| Crystal | Space group | System | Functional | Remark | Distance between Cl and its nearest neighbor Mo in the -1 charge state [Å] | Magnitude of the Cl displacement from its lattice site for defect charge -1 [Å] |
|---|---|---|---|---|---|---|
| 3R-MoS2 | R3m | Cl on S's site, on the 3a site with 3 Mo neighbours at a mean 2.40 Å | r2SCAN+rVV10 | this charge state isn't settled | 2.57 | 0.17 |